a Si dangling bond (backed by three C) near the interface of SiO2 on the polar faces of 4H-SiC, 0.8 Å into the 4H-SiC from interface 1, the Si face, (0001), of 4H-SiC against SiO2; HSE06 (remark: one site in one model; this method failed its lab check); vertical level above valence band of 4H-SiC (charge +1 to 0) 2.40 eV; relaxation energy after the vertical transition (charge +1 to 0) 0.68 eV; vertical level above valence band of 4H-SiC (charge 0 to +1) 0.85 eV; relaxation energy after the vertical transition (charge 0 to +1) 0.87 eV; mass-weighted displacement ΔQ between the charge states (+1/0) 2.0 amu^½ Å